{"compound": "tetragonal AsCuGa2Li4S8", "space_group": "P-42m", "method": "an optimally tuned hybrid (PBE-based)", "tuned short-range exact-exchange mixing parameter [%]": 31.1, "quadratic spread of the Wannier function used to tune the functional [Å²]": 2.89}
{"compound": "rhombohedral CaMg2Zr3N6 (calcium magnesium zirconium nitride)", "space_group": "R3m", "method": "an optimally tuned hybrid (PBE-based)", "tuned short-range exact-exchange mixing parameter [%]": 16.1, "quadratic spread of the Wannier function used to tune the functional [Å²]": 2.08}
{"compound": "tetragonal BaAu2O4 (barium gold oxide)", "space_group": "I41/a", "method": "an optimally tuned hybrid (PBE-based)", "tuned short-range exact-exchange mixing parameter [%]": 18.9, "quadratic spread of the Wannier function used to tune the functional [Å²]": 1.23}
{"compound": "In2TeSe5", "space_group": "R3m", "method": "an optimally tuned hybrid (PBE-based)", "tuned short-range exact-exchange mixing parameter [%]": 28.1, "quadratic spread of the Wannier function used to tune the functional [Å²]": 2.80}
{"compound": "monoclinic CuGa2O6P", "space_group": "C2/c", "method": "an optimally tuned hybrid (PBE-based)", "tuned short-range exact-exchange mixing parameter [%]": 32.9, "quadratic spread of the Wannier function used to tune the functional [Å²]": 0.61}
{"compound": "orthorhombic RbInO2 (rubidium indium oxide)", "space_group": "Pbca", "method": "an optimally tuned hybrid (PBE-based)", "tuned short-range exact-exchange mixing parameter [%]": 24.9, "quadratic spread of the Wannier function used to tune the functional [Å²]": 1.28}
{"compound": "monoclinic Ca2BiI (calcium bismuth iodide)", "space_group": "C2/c", "method": "an optimally tuned hybrid (PBE-based)", "tuned short-range exact-exchange mixing parameter [%]": 35.8, "quadratic spread of the Wannier function used to tune the functional [Å²]": 5.67}
{"compound": "monoclinic bismuth scandium oxide", "method": "an optimally tuned hybrid (PBE-based)", "tuned short-range exact-exchange mixing parameter [%]": 20.9, "quadratic spread of the Wannier function used to tune the functional [Å²]": 1.50}
{"compound": "chalcopyrite CdSiAs2", "space_group": "I-42d", "method": "an optimally tuned hybrid (PBE-based)", "tuned short-range exact-exchange mixing parameter [%]": 25.6, "quadratic spread of the Wannier function used to tune the functional [Å²]": 3.41}
{"compound": "LiZn2BS4", "space_group": "Pmc21", "method": "an optimally tuned hybrid (PBE-based)", "tuned short-range exact-exchange mixing parameter [%]": 33.0, "quadratic spread of the Wannier function used to tune the functional [Å²]": 1.90}
{"compound": "LiCdAlP2", "space_group": "I212121", "method": "an optimally tuned hybrid (PBE-based)", "tuned short-range exact-exchange mixing parameter [%]": 24.0, "quadratic spread of the Wannier function used to tune the functional [Å²]": 3.50}
{"compound": "trigonal BiO6SbSr", "space_group": "P312", "method": "an optimally tuned hybrid (PBE-based)", "tuned short-range exact-exchange mixing parameter [%]": 23.0, "quadratic spread of the Wannier function used to tune the functional [Å²]": 0.95}
{"compound": "orthorhombic InMgO5P", "space_group": "Pnma", "method": "an optimally tuned hybrid (PBE-based)", "tuned short-range exact-exchange mixing parameter [%]": 28.0, "quadratic spread of the Wannier function used to tune the functional [Å²]": 2.02}
{"compound": "Mg3ZnSc8Se16", "space_group": "P-4m2", "method": "an optimally tuned hybrid (PBE-based)", "tuned short-range exact-exchange mixing parameter [%]": 34.6, "quadratic spread of the Wannier function used to tune the functional [Å²]": 2.46}
{"compound": "monoclinic CsAgZrS3 (cesium silver zirconium sulfide)", "space_group": "P21/m", "method": "an optimally tuned hybrid (PBE-based)", "tuned short-range exact-exchange mixing parameter [%]": 23.0, "quadratic spread of the Wannier function used to tune the functional [Å²]": 2.59}
{"compound": "WZ aluminium arsenide", "method": "an optimally tuned hybrid (PBE-based)", "tuned short-range exact-exchange mixing parameter [%]": 29.9, "quadratic spread of the Wannier function used to tune the functional [Å²]": 3.09}
{"compound": "Cu2ZnSiSe2S2", "space_group": "C2", "method": "an optimally tuned hybrid (PBE-based)", "tuned short-range exact-exchange mixing parameter [%]": 26.6, "quadratic spread of the Wannier function used to tune the functional [Å²]": 0.78}
{"compound": "inverse spinel magnesium thioindate", "space_group": "Imma", "method": "an optimally tuned hybrid (PBE-based)", "tuned short-range exact-exchange mixing parameter [%]": 30.4, "quadratic spread of the Wannier function used to tune the functional [Å²]": 1.96}
{"compound": "orthorhombic Ba4OSb2", "space_group": "Pnma", "method": "an optimally tuned hybrid (PBE-based)", "tuned short-range exact-exchange mixing parameter [%]": 30.1, "quadratic spread of the Wannier function used to tune the functional [Å²]": 5.46}
{"compound": "triclinic Ge4Lu7O20Tl", "space_group": "P1", "method": "an optimally tuned hybrid (PBE-based)", "tuned short-range exact-exchange mixing parameter [%]": 24.8, "quadratic spread of the Wannier function used to tune the functional [Å²]": 2.32}
{"compound": "Al4Sb3As", "space_group": "P-43m", "method": "an optimally tuned hybrid (PBE-based)", "tuned short-range exact-exchange mixing parameter [%]": 30.0, "quadratic spread of the Wannier function used to tune the functional [Å²]": 3.76}
{"compound": "monoclinic AlAs2Ca3LiSe2", "space_group": "P2/m", "method": "an optimally tuned hybrid (PBE-based)", "tuned short-range exact-exchange mixing parameter [%]": 30.9, "quadratic spread of the Wannier function used to tune the functional [Å²]": 3.09}
{"compound": "monoclinic CsFO3Te", "space_group": "P21/c", "method": "an optimally tuned hybrid (PBE-based)", "tuned short-range exact-exchange mixing parameter [%]": 28.1, "quadratic spread of the Wannier function used to tune the functional [Å²]": 0.94}
{"compound": "chalcopyrite CuAlS2", "space_group": "I-42d", "method": "an optimally tuned hybrid (PBE-based)", "tuned short-range exact-exchange mixing parameter [%]": 26.0, "quadratic spread of the Wannier function used to tune the functional [Å²]": 3.09}